DFT results

## Ca2AlTaO6 (R-3)
r2SCAN meta-GGA results
average volume per atom: 11.1 A^3/atom

## Y3Pd2 (R-3)
r2SCAN meta-GGA results
average volume per atom: 24.5 A^3/atom

## AlCaSi (P6_3/mmc)
r2SCAN meta-GGA results
average volume per atom: 22.3 A^3/atom

## La2NiRu (Pm-3m)
r2SCAN meta-GGA results
average volume per atom: 22.2 A^3/atom